First-principles data

- HfTiSe4 [P21/m], P21/m order with 25% unlike pairs: DFT (PBE) density 6.752 g/cm³, nearest-neighbor distance averaged over all atoms 2.647 Å, lattice parameter a 6.833 Å, unit-cell parameter b 3.857 Å, lattice parameter c 10.61 Å, conventional unit cell angle β 107.4 deg
- monoclinic SnSiO4 [P2], at 4.5 GPa: DFT (r2SCAN) calculated bandgap 2.85 eV
- stannite Ag2ZnSnTe4: DFT (PBEsol) lattice parameter a 6.233 Å, lattice parameter c 12.77 Å, density 6.090 g/cm³, nearest-neighbor distance averaged over all atoms 2.688 Å, minimum first-shell distance around Ag 2.717 Å, maximum first-shell Ag–neighbour separation r_max 2.717 Å
- wurtzite ZnO: DFT-LDA calculated bandgap 0.81 eV; vs lab value: band gap = 3.2 eV (bulk)
- rhombohedral InSbSe3 [R3m]: WC density of electronic states g(E) within roughly 0.2 eV on either side of the Fermi level 0.416 states/eV per atom
- tetragonal La2GaScO6 [P4/mmm], at 10 GPa: DFT-LDA calculated Eg (direct) 2.833 eV
- orthorhombic SnF2Br2 [Cmmm], (010)-plane biaxial strain: -1.2%: hybrid DFT (HSE06) calculated Eg (direct) 2.706 eV
- hexagonal Pb2Zr2P3Cl3 [P-6m2]: DFT (PBE) frequency of the lowest Γ-point optical mode (negative values denote imaginary frequencies) -52.12 cm^-1
- zinc-blende InSb, (111)-plane biaxial strain: +1%: hybrid DFT (HSE06) (remark: doubtful: the gap is so narrow that the bands may be crossed or inverted) calculated bandgap 0.04 eV; vs lab value: unstrained InSb (ZnS type, F-43m): band gap = 0.17 eV (298 K)
- Rb2PtF6 [P-3m1]: DFT (PBE) volume per atom 17.8 Å³ per atom
- rhombohedral GaAlO3 [R3c], (0001)-plane biaxial strain: +1%: DFT-LDA (remark: doubtful) E(ε) − E(0) 2.761 meV/atom
- monoclinic TiSn2Si3O12 [P2], (100)-plane biaxial strain: +2%: DFT (r2SCAN) me* 0.91 m_0